DFT results

* monoclinic GaIn4As2N3 (space group C2/m, #12): LDA (remark: doubtful: it includes the strain energy of another functional's geometry) mixing energy relative to In4GaN5 and In4GaAs5 in the I4/m structure 202.5 meV atom⁻¹
* monoclinic GaIn4As3N2 (space group C2/m, #12): SCAN+rVV10 (remark: doubtful: it includes the strain energy of another functional's geometry) mixing energy relative to In4GaN5 and In4GaAs5 in the I4/m structure 199.5 meV atom⁻¹